Calculated properties

| compound | case | method | shortest interfacial Ti-N bond, adsorbate Ti to substrate N [angstrom] |
|---|---|---|---|
| Ti(OMe)4 adsorbed on bare TiN(100) | molecularly adsorbed at 0.86 per nm² | rev-vdW-DF2 | 1.90 |